Computed values

With transition-state theory on r²SCAN+rVV10, we obtain for H2O adsorbed on a full inhibitor layer of 1-hexyne (bound by BuCCH → C6H9* + ½ H2; 5.4 per nm²) on bare tungsten(110) (1.48 nm² cell, gas at 10 Pa) (remark: this method missed its lab check on layers' densities and losses) a log10 θ_eq of the intact molecule at 250 °C, neglecting reactions of -6.7. Calculations on HfI4 adsorbed on a full inhibitor layer of (dimethylamino)trimethylsilane (bound by SiMe3(NMe2) + H* → SiC3H9* + C2H7N; 2.5 per nm²) on amorphous HfO2 with 6.7 OH per nm² (1.19 nm² cell, gas at 10 Pa) with transition-state theory on optB88-vdW//r²SCAN+rVV10 (remark: not checked against measurements; one patch of a glass that a learned potential made; with estimated vibrations) yield a log10 θ_eq of the intact molecule at 250 °C, neglecting reactions of -5.4. With transition-state theory on optB88-vdW//r²SCAN+rVV10, we obtain for (2,4-dimethylpentadienyl)(ethylcyclopentadienyl)ruthenium adsorbed on a full inhibitor layer of acetylacetone (enol) (bound by Hacac → C5H7O2* + ½ H2; 2.7 per nm²), less one molecule per cell, on bare copper(111) (1.48 nm² cell, gas at 10 Pa) (remark: not checked against measurements; with estimated vibrations) a log10 θ_eq of the intact molecule at 250 °C, neglecting reactions of -3.3. With transition-state theory on r²SCAN+rVV10, we obtain for bis(ethylcyclopentadienyl)ruthenium adsorbed on a full inhibitor layer of octylphosphonic acid (bound by OctPO3H2 → PC8H18O3* + ½ H2; 5.0 per nm²) on clean (100) surface of TiN (1.78 nm² cell, gas at 10 Pa) (remark: not checked against measurements; its electronic state is in doubt; with estimated vibrations) a log10 θ_eq of the intact molecule at 250 °C, neglecting reactions of -9.2. Calculations on MoOCl4 adsorbed on bare Ru(10-10) (0.92 nm² cell, gas at 10 Pa) with transition-state theory on r²SCAN+rVV10 (remark: a bond of the adsorbed molecule is much longer than in the gas; r2SCAN+rVV10's magnetism here may be an artefact) yield a log10 θ_eq of the intact molecule at 250 °C, neglecting reactions of 0.0. Calculations on MoF6 adsorbed on H/Si0.5Ge0.5(100)-(2×1) (two H per dimer, one on each atom) (1.22 nm² cell, gas at 10 Pa) with transition-state theory on rev-vdW-DF2//r²SCAN+rVV10 (remark: not checked against measurements; an electron probably moves on adsorption; one random arrangement of the alloy) yield a log10 θ_eq of the intact molecule at 250 °C, neglecting reactions of -5.9. With transition-state theory on optB88-vdW//r²SCAN+rVV10, we obtain for H2 adsorbed on amorphous SiO2 with 4.1 OH per nm², carrying the product of O-H* + Mo(MeCp)(CO)2(NO) → O-Mo(CO)2(NO)* + MeCpH (1.45 nm² cell, gas at 10 Pa) (remark: not checked against measurements; one patch of a glass that a learned potential made; the slab has a lower form) a log10 θ_eq of the intact molecule at 250 °C, neglecting reactions of -8.2. Calculations on MoOCl4 adsorbed on Si(100)-(2×1):NH2,H (one pair per dimer, NH2 confined to one side of the dimer row) (1.18 nm² cell, gas at 10 Pa) with transition-state theory on rev-vdW-DF2//r²SCAN+rVV10 (remark: not checked against measurements; an electron probably moves on adsorption) yield a log10 θ_eq of the intact molecule at 250 °C, neglecting reactions of -1.4. Calculations on H2O adsorbed on a full inhibitor layer of ethanol (bound by EtOH + OH* → C2H5O* + H2O; 4.7 per nm²) on amorphous Ta2O5 with 4.7 OH per nm² (1.27 nm² cell, gas at 10 Pa) with transition-state theory on rev-vdW-DF2//r²SCAN+rVV10 (remark: r2SCAN+rVV10 missed its lab check on layers' densities and losses; one patch of a glass that a learned potential made; the slab has a lower form) yield a log10 θ_eq of the intact molecule at 250 °C, neglecting reactions of -7.0. With transition-state theory on HSE06-D3(BJ)//r²SCAN+rVV10, we obtain for bis(acetylacetonato)dicarbonylruthenium adsorbed on (0001) surface of wurtzite CoO bearing 5.7 bridging OH groups per square nanometre, representing cobalt native oxide (1.40 nm² cell, gas at 10 Pa) (remark: not checked against measurements; a lower, reacted state exists) a log10 θ_eq of the intact molecule at 250 °C, neglecting reactions of -5.7. With transition-state theory on optB88-vdW//r²SCAN+rVV10, we obtain for tetrakis(dimethylamido)hafnium adsorbed on a full inhibitor layer of bis(dimethylamino)dimethylsilane (bound by SiMe2(NMe2)2 + H* → SiC4H12N* + C2H7N; 2.0 per nm²) on amorphous MoO3 with 4.1 OH per nm² (a model of molybdenum's native oxide) (1.46 nm² cell, gas at 10 Pa) (remark: not checked against measurements; one patch of a glass that a learned potential made; with estimated vibrations) a log10 θ_eq of the intact molecule at 250 °C, neglecting reactions of -3.5. Calculations on H2 adsorbed on β-Si3N4(0001) with 6.0 OH and 6.0 NH per nm², carrying the product of O-H* + Ru(acac)2(CO)2 → O-Ru(acac)(CO)2* + Hacac (1.50 nm² cell, gas at 10 Pa) with transition-state theory on HSE06-D3(BJ)//r²SCAN+rVV10 (remark: not checked against measurements; the precursor's own reaction is doubtful; the slab has a lower form) yield a log10 θ_eq of the intact molecule at 250 °C, neglecting reactions of -6.6. With transition-state theory on rev-vdW-DF2//r²SCAN+rVV10, we obtain for tricarbonyl(trimethylenemethane)ruthenium adsorbed on a full inhibitor layer of (dimethylamino)trimethylsilane (bound by SiMe3(NMe2) + H* → SiC3H9* + C2H7N; 2.8 per nm²) on hydroxylated (0001) face of hexagonal wurtzite ZnO with OH in bridging positions at 5.6 groups per nm² (1.44 nm² cell, gas at 10 Pa) (remark: not checked against measurements; the polar slab has an unscreened field; with estimated vibrations) a log10 θ_eq of the intact molecule at 250 °C, neglecting reactions of -11.3. Calculations on (1-ethyl-1,4-cyclohexadiene)(ethylbenzene)ruthenium adsorbed on H-passivated 4H-SiC(0001) with one H atom per top-layer Si (0.98 nm² cell, gas at 10 Pa) with transition-state theory on optB88-vdW//r²SCAN+rVV10 (remark: not checked against measurements; crowded by its periodic images; on the hexagonally stacked one of this polytype's two terraces) yield a log10 θ_eq of the intact molecule at 250 °C, neglecting reactions of -4.9. With transition-state theory on optB88-vdW//r²SCAN+rVV10, we obtain for acetylacetone (enol) adsorbed on bare cubic TaN(100), distorted (1.54 nm² cell, gas at 10 Pa) (remark: not checked against measurements; a structure isn't fully relaxed; its electronic state is in doubt; the ideal slab's distortion is peculiar to this cell) a log10 θ_eq of the intact molecule at 250 °C, neglecting reactions of 0.0. Calculations on HfCl4 adsorbed on a full inhibitor layer of trimethoxy(propyl)silane (bound by Si(nPr)(OMe)3 → SiC6H15O3* + ½ H2; 1.4 per nm²), less one molecule per cell, on bare cobalt(0001) (1.47 nm² cell, gas at 10 Pa) with transition-state theory on rev-vdW-DF2//r²SCAN+rVV10 (remark: not checked against measurements; the inhibitors move aside, over an unknown barrier; with estimated vibrations) yield a log10 θ_eq of the intact molecule at 250 °C, neglecting reactions of 0.0. Calculations on tricarbonyl(trimethylenemethane)ruthenium adsorbed on hydroxylated rutile SnO2 (110) slab with 4.7 terminal OH/nm² and 4.7 bridging OH/nm² (1.29 nm² cell, gas at 10 Pa) with transition-state theory on ωB97M-V//r²SCAN+rVV10 (remark: not checked against measurements; sensitive to the slab's thickness) yield a log10 θ_eq of the intact molecule at 250 °C, neglecting reactions of -8.3. With transition-state theory on ωB97M-V//r²SCAN+rVV10, we obtain for Si2H6 adsorbed on Ge(100)-(2×1):H with one H per dimer atom (1.28 nm² cell, gas at 10 Pa) (remark: not checked against measurements) a log10 θ_eq of the intact molecule at 250 °C, neglecting reactions of -7.2. With transition-state theory on optB88-vdW//r²SCAN+rVV10, we obtain for HfCl4 adsorbed on a full inhibitor layer of (dimethylamino)trimethylsilane (bound by SiMe3(NMe2) → SiC3H9* + C2H6N*; 1.1 per nm²) on O-precovered Mo(110) (θ = 0.5 ML, threefold hollows, 2×1 structure) (1.82 nm² cell, gas at 10 Pa) (remark: not checked against measurements; with estimated vibrations) a log10 θ_eq of the intact molecule at 250 °C, neglecting reactions of -2.0. Calculations on MoF6 adsorbed on a full inhibitor layer of acetic acid (bound by AcOH + OH* → C2H3O2* + H2O; 5.4 per nm²) on a-Al2O3 with a surface OH coverage of 7.2 per nm² (1.11 nm² cell, gas at 10 Pa) with transition-state theory on rev-vdW-DF2//r²SCAN+rVV10 (remark: not checked against measurements; one patch of a glass that a learned potential made; the inhibitors move aside, over an unknown barrier; the reference layer relaxed to a lower form; the slab has a lower form; with estimated vibrations) yield a log10 θ_eq of the intact molecule at 400 °C, neglecting reactions of -12.5.